Simulation summary

sapphire (aluminum oxide), Ni atom occupying an Al lattice site, total spin moment of 0 μB in the +1 charge state and 1 μB in the 0 charge state | DD-r2SCAN + one-dimensional multiphonon theory with HSE06 coupling (remark: a lower electronic state was found; other routes probably dominate; such values missed their lab check badly, and real capture can be far faster) | direct non-radiative multiphonon capture cross-section for holes at 300 K, defect initially in charge state 0 3.7e-18 cm²
monoclinic hafnia (P2<sub>1</sub>/c, no. 14), F atom occupying an O lattice site complexed with a Lu atom occupying a Hf lattice site, O site type: 3 × Hf at mean 2.08 Å, spin polarization 1 μB at q = +1 and 0 μB at q = 0 | HISS + one-dimensional multiphonon theory with HSE06 coupling (remark: the host also self-traps holes; from an extrapolated curve; near or past the s-wave limit, so it only shows fast capture; such values missed their lab check badly, and real capture can be far faster) | direct non-radiative multiphonon capture cross-section for holes at 300 K, defect initially in charge state 0 8.9e-15 cm²
4H-silicon carbide, P atom occupying a Si lattice site complexed with the Si vacancy, hk configuration on the Si sublattice, M = 3 μB (q = 0) and 2 μB (q = -1), metastable geometry in the 0 charge state | HSE06 + one-dimensional multiphonon theory (remark: other routes probably dominate; such values missed their lab check badly, and real capture can be far faster) | direct non-radiative multiphonon capture cross-section for holes at 300 K, defect initially in charge state -1 1e-21 cm² | direct non-radiative multiphonon capture cross-section for holes at 150 K, defect initially in charge state -1 1e-21 cm² | direct non-radiative multiphonon capture cross-section for holes at 450 K, defect initially in charge state -1 2.1e-21 cm² | C<sub>p</sub> (300 K, direct multiphonon capture, defect charge q = -1 before capture) 9.3e-15 cm³/s | activation energy of the hole capture cross section near 300 K for charge state -1 0.03 eV
β-Ga2O3 (C2/m), F on O's site next to a vacancy of Ga, on the Ga site with 4 O neighbours at a mean 1.84 Å and the O site with 3 Ga neighbours at a mean 1.91 Å, net spin 1 μB at charge -1 and 0 μB at charge -2, in a metastable form at charge -1 | HISS + one-dimensional multiphonon theory with HSE06 coupling (remark: such values missed their lab check badly, and real capture can be far faster) | electron trapping cross-section at 300 K, direct multiphonon mechanism, trap charge -1 before capture 4.5e-22 cm²
IGZO (P2/m, no. 10), Al atom occupying a Zn lattice site complexed with the Zn vacancy, cation-ordered structure, total magnetic moment 1 μB for q = +2 and 0 μB for q = +1 | HSE06 + one-dimensional multiphonon theory (remark: one charge is never the lowest (negative U); such values missed their lab check badly, and real capture can be far faster) | direct non-radiative multiphonon capture cross-section for holes at 300 K, defect initially in charge state +1 1e-18 cm² | direct non-radiative multiphonon capture cross-section for holes at 150 K, defect initially in charge state +1 1e-19 cm² | direct non-radiative multiphonon capture cross-section for holes at 450 K, defect initially in charge state +1 2.9e-18 cm² | C<sub>p</sub> (300 K, direct multiphonon capture, defect charge q = +1 before capture) 8.4e-12 cm³/s | activation energy of the hole capture cross section near 300 K for charge state +1 0.07 eV
wurtzite AlN (P63mc), Ge on Al's site next to a vacancy of N, net spin 0 μB at charge 0 and 1 μB at charge -1, in a metastable form at charge 0 | HISS + one-dimensional multiphonon theory with HSE06 coupling (remark: one charge is never the lowest (negative U); from an extrapolated curve; other routes probably dominate; such values missed their lab check badly, and real capture can be far faster) | electron trapping cross-section at 300 K, direct multiphonon mechanism, trap charge 0 before capture 4.3e-18 cm²
quartz (silica) (P3<sub>2</sub>21, no. 154), Hf atom occupying a Si lattice site complexed with F in an interstitial position, spin-polarized, total moment 1 μB at charge state 0 and 0 μB at charge state -1, not the lowest-energy structure but a metastable one at charge state 0 | HSE06 + one-dimensional multiphonon theory (remark: the carrier changes its orbital on the way; from an extrapolated curve; near or past the s-wave limit, so it only shows fast capture; such values missed their lab check badly, and real capture can be far faster) | direct non-radiative multiphonon capture cross-section for holes at 300 K, defect initially in charge state -1 1.7e-12 cm² | direct non-radiative multiphonon capture cross-section for holes at 150 K, defect initially in charge state -1 3.2e-12 cm² | direct non-radiative multiphonon capture cross-section for holes at 450 K, defect initially in charge state -1 1.1e-12 cm² | C<sub>p</sub> (300 K, direct multiphonon capture, defect charge q = -1 before capture) 9.6e-06 cm³/s | activation energy of the hole capture cross section near 300 K for charge state -1 -0.02 eV
wurtzite GaN (P63mc), Fe on Ga's site next to interstitial H, net spin 5 μB at charge +1 and 4 μB at charge 0, in a metastable form at charge +1 | r2SCAN + one-dimensional multiphonon theory with HSE06 coupling (remark: the carrier changes its orbital on the way; one vibration describes it poorly; from an extrapolated curve; other routes probably dominate; such values missed their lab check badly, and real capture can be far faster) | electron trapping cross-section at 300 K, direct multiphonon mechanism, trap charge +1 before capture 1.2e-14 cm²
diamond cubic silicon, substitutional Au complexed with Li in an interstitial position, total spin moment of 2 μB in the 0 charge state and 1 μB in the -1 charge state | HISS + one-dimensional multiphonon theory with HSE06 coupling (remark: the spin is unsure; the carrier changes its orbital on the way; from an extrapolated curve; such values missed their lab check badly, and real capture can be far faster) | electron trapping cross-section at 300 K, direct multiphonon mechanism, trap charge 0 before capture 3.1e-20 cm²